Si(100)-(2×1), with one OH and one H on each dimer, and every OH on the same side of the row, band of the Si-O stretch of OH bonded to Si (2 modes per cell) at the reacting site before the step O-H* + Hf(NEtMe)4 → O-Hf(NEtMe)3* + HNEtMe, 1.2 nm² cell | r²SCAN+rVV10 | harmonic wavenumber (intensity-weighted mean): 817 cm-1 | harmonic wavenumber with D in place of H: 827 cm-1
missing O atom near the interface of amorphous HfO$_2$ with amorphous InGaZn$_4$O$_7$, 0.6 angstroms inside the InGaZn$_4$O$_7$ (amorphous) from interface 1 | HISS (remark: one site in one model; shallow levels aren't counted; a nearby site is lower; a lower state of another sort isn't counted; includes a wider rearrangement of the stack; a lower structure may be missing) | stable charge across the gap of amorphous InGaZn4O7: 2 e
a-InGaZnO$_4$ (cooling rate 3 K/ps), O atom (bonded to 3 In and 1 Zn; 3.59 Å from the defect) at interstitial H (charge -1; as a hydroxyl; nearest metals Ga at 2.4 Å, Zn at 2.5 Å, Zn at 2.6 Å, In at 2.7 Å and In at 2.8 Å) | DFT (r2SCAN) (remark: not checked against measurements; a learned potential made the glass; metals trap two of the electrons, and in HSE06 such forms are almost never as stable as charge +1; includes a lasting rearrangement of the glass; without the cell's charged background, about 0.2 eV higher per unit of positive charge; with the core hole its sign may differ) | initial-state O 1s binding-energy shift (relative to its element's mean in the defect-free film): -0.34 eV | initial-state O 1s binding-energy shift (relative to the same atom without the defect): -0.50 eV
rutile TiO$_2$ supercell (8 formula units) with 1 In and 1 Ta substituting for Ti atoms, clamped single-domain crystal at 0 K, lowest-energy atomic arrangement found, optimized at zero stress, space group Cm, referred to ideal rutile axes a ≤ b | DFT (LDA) (remark: the same calculation in r2SCAN+rVV10 missed its lab check; a very soft mode makes the permittivity uncertain along one axis; functionals give different space groups; the cell is polar, so this may be a frozen ferroelectric's response; undoped rutile TiO2 comes out much too soft) | lowest principal static permittivity: 110 | middle principal static permittivity: 136 | highest principal static permittivity: 457
fcc Rh(111) under a thin melt-quenched Si3N4 layer, layer of 48 atoms per nm², mean of 2 samples, 100 Å² surface cell | DFT (r2SCAN) (remark: a learned potential made the layer) | mean Rh-N bond length between added atoms and the substrate: 2.06 Å | mean Rh-Si bond length between added atoms and the substrate: 2.65 Å
diffusion of the W self-interstitial along the (112)[1-10] symmetric tilt grain boundary in C11b WSi2 | DFT-PBEsol (remark: not checked against measurements) | segregation energy from the same defect in bulk WSi2 (negative if bound): -6.65 eV
zinc-blende Si$_{0.5}$Ge$_{0.5}$ [F$\bar{4}$3m], B$_{\mathrm{i}}$ defect, alloy with ordered site occupancy, spin-only moment 1 μ_B at charge state 0, 0 μ_B at charge state -1, higher-energy metastable configuration at charge state -1 | hybrid DFT (HSE06) (remark: one charge is never the lowest (negative U)) | mass-weighted displacement ΔQ between the charge states (0/-1): 4.03 amu^½ Å | largest displacement of an atom between the charge states (0/-1): 0.44 Å
dissociation of LaCl$_2$Br into LaCl$_2$ and Br in the gas phase | B2GP-PLYP-D3(BJ)//ωB97X-D3(BJ) (remark: not checked against measurements) | bond dissociation energy at 0 K: 4.66 eV
amorphous multicomponent oxide with In, Ga and Zn cations in a mole ratio of 5:1:6, O atom (bonded to 2 In and 2 Zn; 3.83 Å from the defect) at interstitial H (charge -1; as a hydroxyl; nearest metals Zn at 2.4 Å, Ga at 2.5 Å, Zn at 2.6 Å, In at 2.8 Å and In at 3.0 Å) | DFT (r2SCAN) (remark: not checked against measurements; a learned potential made the glass; it may ionize in a larger cell; metals trap two of the electrons, and in HSE06 such forms are almost never as stable as charge +1; without the cell's charged background, about 0.2 eV higher per unit of positive charge; with the core hole its sign may differ) | initial-state O 1s binding-energy shift (relative to its element's mean in the defect-free film): -0.25 eV | initial-state O 1s binding-energy shift (relative to the same atom without the defect): -0.29 eV
zinc-blende GaAs [F-43m], interstitial W | hybrid DFT (HSE06) (remark: a lower state may be missing; a charge may not be stable; this method missed its lab check) | highest stable charge: 3 e
the product complex of the gas-phase protolysis WCl5 + N2H4 → W(NH2NH)Cl4 + HCl, doublet | PW6B95-D3(BJ)//ωB97X-D3(BJ) (remark: not checked against measurements; strong spin-orbit coupling is left out) | enthalpy at 298 K relative to the separated reactants: -67.8 kJ/mol
β-gallium oxide [C2/m], Zn$_{\mathrm{Ga}}$ defect, lowest formation energy configuration for each q | DFT (r2SCAN) (remark: not checked against measurements) | lowest principal value of the elastic dipole (positive if it expands the crystal) (charge -1, Fermi level at the valence band top): 4.0 eV | middle principal value of the elastic dipole (positive if it expands the crystal) (charge -1, Fermi level at the valence band top): 4.4 eV | highest principal value of the elastic dipole (positive if it expands the crystal) (charge -1, Fermi level at the valence band top): 5.1 eV